Calculated properties

| Crystal | Symmetry | Functional | Result |
|---|---|---|---|
| Ca2 Cu9 Y1 | P63/mmc, No. 194 | r2SCAN | absorption of a small sphere in water (400 to 700 nm) 28 μm²/μm³; absorption of a small sphere in water (700 to 1350 nm) 3.5 μm²/μm³ |
| Ti3Ru4Sn | Pmmm | r2SCAN | electrons per atom (filled shells, Ti 3d) 2.7; band centre from the Fermi level (filled shells, Ti 3d) -2.76 eV; electrons per atom (filled shells, Ru 4d) 7.4; band centre from the Fermi level (filled shells, Ru 4d) -2.93 eV; electrons per atom (filled shells, Sn 5s) 1.2; band centre from the Fermi level (filled shells, Sn 5s) -9.12 eV |
| B2 Be2 F1 K1 O6 Sr1 | P63/m, No. 176 | r2SCAN | distance to the next valence band 0.00 eV |
| Ag1 La3 Si2 | Pnma, No. 62 | r2SCAN | electrons per atom (filled shells, Si 3p) 3.1; band centre from the Fermi level (filled shells, Si 3p) -1.69 eV |
| Co2 Ni1 Pt3 | Cmmm, No. 65 | r2SCAN | log moment slope with log volume 0.42; hydrostatic bulk modulus 227 GPa |
| Hg1 I6 Np1 Sn1 | P312, No. 149 | r²SCAN+rVV10 | electron effective mass 12.00 electron masses |
| Li2 Mg1 Pt2 Si2 | R-3m, No. 166 | r2SCAN | calculated band gap with spin-orbit coupling 0.00 eV |
| Cu2 Hf1 | I4/mmm, No. 139 | r2SCAN | reflectance (450 nm) 46 %; reflectance (550 nm) 54 %; reflectance (633 nm) 53 %; reflectance (650 nm) 53 % |